| Crystal | Symmetry | Functional | Resistivity × MFP, worst axis [×10⁻¹⁶ Ω m²] |
|---|---|---|---|
| La1 Ni2 Sc1 Si4 | Amm2 | r²SCAN | 23.4 |
| Ga2 Mg1 Pd8 | C2/m | r²SCAN | 16.2 |
| YNiIr2B | P4/mmm | r²SCAN | 52.7 |
| Eu2Co2GeC | Immm | r²SCAN | 134 |
| V2Al5 | P4/mbm | r²SCAN | 67.9 |
| ordered Ta₀.₅Nb₀.₅Mo₃ | Amm2 | r²SCAN | 11.0 |
| Ir1 Mn8 Mo3 | P3m1 | r²SCAN | 56.5 |
| Hf1 N3 Y2 | P3̄m1 | r²SCAN | 21.5 |